FeB-type titanium monosilicide by r2SCAN+rVV10 → D<sub>calc</sub> 4.30 g/cm3, E<sub>hull</sub> (compound itself excluded from the hull) -44 meV per atom, E<sub>coh</sub> per atom 5.68 eV atom⁻¹, electronic DOS g(E<sub>F</sub>) 0.24 per eV per atom; vs expt.: density 4.34 g/cm³ (FeB type)